DFT results

Q: What does DFT (r2SCAN) give for CoNiPt$_2$ (space group #123)?
A: The bulk modulus is 228 GPa.

Task: estimate the r2SCAN+rVV10 result for LiMg (space group #74).
Answer: bulk modulus 27 GPa

Task: estimate the DFT (r2SCAN) result for Li$_2$Ba$_5$W$_3$O$_{15}$ (space group #186).
Answer: bulk modulus 98 GPa

Q: What does DFT (r2SCAN) give for RhRuO$_4$ (space group #65)?
A: The bulk modulus is 271 GPa.

Task: estimate the DFT (r2SCAN) result for ScZrN (space group #187).
Answer: bulk modulus 125 GPa

Task: estimate the DFT (r2SCAN) result for CaSc$_2$S$_4$ (space group #62).
Answer: bulk modulus 77 GPa

Q: What does DFT (r2SCAN) give for Li$_2$ScIn$_2$ (space group #166)?
A: The bulk modulus is 43 GPa.

Task: estimate the r2SCAN+rVV10 result for HfGe2O6 (space group C2/c).
Answer: bulk modulus 89 GPa

Task: estimate the DFT (r2SCAN) result for La5Ru19Sb12 (space group P-62m).
Answer: bulk modulus 158 GPa

Q: What does DFT (r2SCAN) give for LuMgCrS$_4$ (space group #74)?
A: The bulk modulus is 75 GPa.

Task: estimate the DFT (r2SCAN) result for TiMnGe$_2$ (space group #55).
Answer: bulk modulus 114 GPa

Task: estimate the DFT (r2SCAN) result for BaSrAlTaO$_6$ (space group #216).
Answer: bulk modulus 183 GPa

Q: What does DFT (r2SCAN) give for CsIOF$_4$ (space group #62)?
A: The bulk modulus is 13 GPa.

Task: estimate the DFT (r2SCAN) result for AgCd$_2$GaO$_4$ (space group #121).
Answer: bulk modulus 104 GPa

Task: estimate the DFT (r2SCAN) result for CaPd$_2$Pt$_3$ (space group #191).
Answer: bulk modulus 166 GPa

Task: estimate the DFT (r2SCAN) result for Sc$_5$Cu$_2$Sb (space group #140).
Answer: bulk modulus 78 GPa